Calculated properties

r2SCAN+D4 predicts that P<sub>5</sub>N<sub>4</sub>Cl<sub>11</sub> (space group P1) has a net magnetization of 0.00 μB per atom.

r2SCAN predicts that Ti2HgC (space group P63/mmc) has a net magnetization of 0.00 μB per atom.

PBE gives AcCdTl (space group P-62m) a net magnetization of 0.00 μB per atom.

PBE gives Li<sub>2</sub>In (space group Cmcm) a net magnetization of 0.00 μB per atom.

r2SCAN predicts that W<sub>2</sub>Fe<sub>5</sub>Al<sub>3</sub> (space group I4/m) has a net magnetization of 0.00 μB per atom.

PBE predicts that KMo<sub>4</sub>O<sub>3</sub>N<sub>3</sub> (space group P-4m2) has a net magnetization of 0.00 μB per atom.

r2SCAN predicts that Lu<sub>2</sub>Pt<sub>6</sub>B (space group P4/mmm) has a net magnetization of 0.00 μB per atom.

r2SCAN predicts that hexagonal Laves phase LaOs<sub>2</sub> has a net magnetization of 0.00 μB per atom.

r2SCAN+U gives Ra<sub>2</sub>CoF<sub>6</sub> (space group I4/mmm) a net magnetization of 0.00 μB per atom.

r2SCAN+U+rVV10 gives InCrF<sub>5</sub> (space group P-1) (remark: the magnetic order is undecided) a net magnetization of 0.00 μB per atom.

r2SCAN+U predicts that Ni<sub>2</sub>FeOsO<sub>6</sub> (space group R3) has a net magnetization of 0.20 μB per atom.

r2SCAN gives Pd6In5 (space group P3m1) a net magnetization of 0.00 μB per atom.

r2SCAN+rVV10 predicts that orpiment (As<sub>2</sub>S<sub>3</sub>) (space group P2<sub>1</sub>/c) has a net magnetization of 0.00 μB per atom.

r2SCAN predicts that AgF<sub>2</sub> (space group I4/mcm) has a net magnetization of 0.00 μB per atom.

r2SCAN+rVV10 gives RbAuSe (space group Cmme) a net magnetization of 0.00 μB per atom.

r2SCAN predicts that NpAuHg (space group P63/mmc) has a net magnetization of 0.00 μB per atom.